* ferruccite (NaBF₄): GLLB-SC calculated bandgap 14.64 eV
* indium gallium aluminum antimonide (In₂GaAlSb₄) (space group No. 111): DFT (PBE) (remark: doubtful) Voigt–Reuss–Hill shear modulus 18.97 GPa, isotropic Young's modulus in the Voigt–Reuss–Hill (VRH) scheme 49.40 GPa, elastic stiffness coefficient c11 58.91 GPa, elastic stiffness coefficient c12 34.94 GPa, elastic stiffness coefficient c13 30.61 GPa, elastic stiffness coefficient c33 63.55 GPa